Computed values

When a single V atom adsorbed on monolayer WS2 is calculated with transition-state theory on rev-vdW-DF2 with r2SCAN+rVV10's prefactor (remark: the same calculation in r2SCAN+rVV10 missed its lab check on barriers; a closer site of lower spin may have been missed), the hopping rate per path in the easiest direction at 25 °C is 54 s⁻¹, the hopping rate per path in the easiest direction at 100 °C is 9800 s⁻¹, the hopping rate per path in the easiest direction at 250 °C is 3.8e+06 s⁻¹ and the hopping rate per path in the easiest direction at 400 °C is 1e+08 s⁻¹. We ran transition-state theory on r2SCAN+rVV10 on a single Sb atom adsorbed on clean MgO(100) (remark: this method missed its lab check on barriers; the search for paths was incomplete; assumes that the spin changes freely along the path; the prefactor is assumed, and may be tenfold off) and found that its hopping rate per path in the easiest direction at 25 °C is 3.5e+06 s⁻¹, its hopping rate per path in the easiest direction at 100 °C is 7.8e+07 s⁻¹, its hopping rate per path in the easiest direction at 250 °C is 3e+09 s⁻¹ and its hopping rate per path in the easiest direction at 400 °C is 2.4e+10 s⁻¹. When a single Mo adatom on Mo(100) is calculated with transition-state theory on r2SCAN+rVV10 with PBEsol's prefactor (remark: this method missed its lab check on barriers; the search for paths was incomplete; a lower route may have been missed; the slab's magnetism may be an artefact), the hopping rate per path in the easiest direction at 25 °C is 1.2e-19 s⁻¹, the hopping rate per path in the easiest direction at 100 °C is 2.5e-13 s⁻¹, the hopping rate per path in the easiest direction at 250 °C is 3.9e-06 s⁻¹ and the hopping rate per path in the easiest direction at 400 °C is 0.038 s⁻¹. We ran transition-state theory on PBEsol with r2SCAN+rVV10's prefactor on a single Ag adatom on Rh(100) (remark: the same calculation in r2SCAN+rVV10 missed its lab check on barriers) and found that its hopping rate per path in the easiest direction at 25 °C is 6500 s⁻¹, its hopping rate per path in the easiest direction at 100 °C is 340000 s⁻¹, its hopping rate per path in the easiest direction at 250 °C is 3.1e+07 s⁻¹ and its hopping rate per path in the easiest direction at 400 °C is 3.8e+08 s⁻¹. When a single Al adatom on bare monoclinic ZrO2(-111) is calculated with transition-state theory on HSE06//r2SCAN+rVV10 with r2SCAN+rVV10's prefactor (remark: the same calculation in r2SCAN+rVV10 missed its lab check on barriers), the hopping rate per path in the easiest direction at 25 °C is 0.0011 s⁻¹, the hopping rate per path in the easiest direction at 100 °C is 1.8 s⁻¹, the hopping rate per path in the easiest direction at 250 °C is 8400 s⁻¹ and the hopping rate per path in the easiest direction at 400 °C is 910000 s⁻¹. When an isolated fluorine adatom supported on monolayer hexagonal BN is calculated with transition-state theory on r2SCAN+rVV10 (remark: this method missed its lab check on barriers), the hopping rate per path in the easiest direction at 25 °C is 14000 s⁻¹, the hopping rate per path in the easiest direction at 100 °C is 1.1e+06 s⁻¹, the hopping rate per path in the easiest direction at 250 °C is 1.5e+08 s⁻¹ and the hopping rate per path in the easiest direction at 400 °C is 2.3e+09 s⁻¹. We ran transition-state theory on r2SCAN+rVV10 on a single Cu adatom on Ag(111) under 1.5% of biaxial tension (remark: not checked against measurements) and found that its hopping rate per path in the easiest direction at 25 °C is 7.9e+10 s⁻¹. We ran transition-state theory on r2SCAN+rVV10 on a single Pb adatom on graphene (remark: this method missed its lab check on barriers; only a scale, as the barrier is under 3 kT) and found that its hopping rate per path in the easiest direction at 25 °C is 1.8e+11 s⁻¹, its hopping rate per path in the easiest direction at 100 °C is 2e+11 s⁻¹, its hopping rate per path in the easiest direction at 250 °C is 2.2e+11 s⁻¹ and its hopping rate per path in the easiest direction at 400 °C is 2.3e+11 s⁻¹. We ran transition-state theory on PBEsol with r2SCAN+rVV10's prefactor on a Cl monomer on Au(100) (remark: the same calculation in r2SCAN+rVV10 missed its lab check on barriers; only a scale, as the barrier is under 3 kT) and found that its hopping rate per path in the easiest direction at 400 °C is 2.3e+11 s⁻¹. When a V monomer on Cu(100) is calculated with transition-state theory on r2SCAN+rVV10 (remark: this method missed its lab check on barriers), the hopping rate per path in the easiest direction at 25 °C is 180000 s⁻¹, the hopping rate per path in the easiest direction at 100 °C is 5.3e+06 s⁻¹, the hopping rate per path in the easiest direction at 250 °C is 2.4e+08 s⁻¹ and the hopping rate per path in the easiest direction at 400 °C is 2e+09 s⁻¹. When a single Mo adatom on Nb(100) is calculated with transition-state theory on r2SCAN+rVV10 (remark: this method missed its lab check on barriers), the hopping rate per path in the easiest direction at 25 °C is 1.5e-08 s⁻¹, the hopping rate per path in the easiest direction at 100 °C is 0.00019 s⁻¹ and the hopping rate per path in the easiest direction at 250 °C is 9.8 s⁻¹. When a single Ir adatom on monolayer MoS2 is calculated with transition-state theory on PBEsol (remark: the same calculation in r2SCAN+rVV10 missed its lab check on barriers; the prefactor is assumed, and may be tenfold off), the hopping rate per path in the easiest direction at 25 °C is 1.3e-07 s⁻¹, the hopping rate per path in the easiest direction at 100 °C is 0.0014 s⁻¹, the hopping rate per path in the easiest direction at 250 °C is 65 s⁻¹ and the hopping rate per path in the easiest direction at 400 °C is 27000 s⁻¹. We ran transition-state theory on PBEsol with r2SCAN+rVV10's prefactor on a single Ni adatom on Si(111), with one F on each top Si atom (remark: the same calculation in r2SCAN+rVV10 missed its lab check on barriers; it lies within the top layers, so is no ordinary adatom; the saddle lies beneath the surface; an idealized termination; only a scale, as the barrier is under 3 kT) and found that its hopping rate per path in the easiest direction at 400 °C is 4.1e+11 s⁻¹. We ran transition-state theory on PBEsol on a Mg monomer on Zr(0001) (remark: the same calculation in r2SCAN+rVV10 missed its lab check on barriers; only a scale, as the barrier is under 3 kT) and found that its hopping rate per path in the easiest direction at 25 °C is 2.3e+11 s⁻¹, its hopping rate per path in the easiest direction at 100 °C is 3.8e+11 s⁻¹, its hopping rate per path in the easiest direction at 250 °C is 6.7e+11 s⁻¹ and its hopping rate per path in the easiest direction at 400 °C is 9.2e+11 s⁻¹. We ran transition-state theory on rev-vdW-DF2 on a single Nb atom adsorbed on clean RuAl(110) (remark: the same calculation in r2SCAN+rVV10 missed its lab check on barriers) and found that its hopping rate per path in the easiest direction at 25 °C is 3.5e-13 s⁻¹, its hopping rate per path in the easiest direction at 100 °C is 3.7e-08 s⁻¹, its hopping rate per path in the easiest direction at 250 °C is 0.020 s⁻¹ and its hopping rate per path in the easiest direction at 400 °C is 31 s⁻¹. When a V monomer on Al(111) is calculated with transition-state theory on RPBE with r2SCAN+rVV10's prefactor (remark: the same calculation in r2SCAN+rVV10 missed its lab check on barriers; only a scale, as the barrier is under 3 kT), the hopping rate per path in the easiest direction at 100 °C is 1.9e+11 s⁻¹, the hopping rate per path in the easiest direction at 250 °C is 4e+11 s⁻¹ and the hopping rate per path in the easiest direction at 400 °C is 6e+11 s⁻¹. When an adsorbed Na monomer on Ru(0001) with a complete H adlayer occupying the threefold fcc sites is calculated with transition-state theory on RPBE with r2SCAN+rVV10's prefactor (remark: the same calculation in r2SCAN+rVV10 missed its lab check on barriers), the hopping rate per path in the easiest direction at 25 °C is 7.9e+10 s⁻¹ and the hopping rate per path in the easiest direction at 100 °C is 1.7e+11 s⁻¹. We ran transition-state theory on RPBE with r2SCAN+rVV10's prefactor on a single W adatom on Os(0001) (remark: the same calculation in r2SCAN+rVV10 missed its lab check on barriers) and found that its hopping rate per path in the easiest direction at 25 °C is 10 s⁻¹, its hopping rate per path in the easiest direction at 100 °C is 2000 s⁻¹, its hopping rate per path in the easiest direction at 250 °C is 820000 s⁻¹ and its hopping rate per path in the easiest direction at 400 °C is 2.3e+07 s⁻¹. We ran transition-state theory on RPBE with r2SCAN+rVV10's prefactor on a single W adatom on Ta(110) under 3% of biaxial compression (remark: not checked against measurements) and found that its hopping rate per path in the easiest direction at 25 °C is 2.5 s⁻¹, its hopping rate per path in the easiest direction at 100 °C is 630 s⁻¹, its hopping rate per path in the easiest direction at 250 °C is 340000 s⁻¹ and its hopping rate per path in the easiest direction at 400 °C is 1.1e+07 s⁻¹.